DFT results

[HSE] SrBiO3 (space group R-3): theoretical bandgap energy = 1.50 eV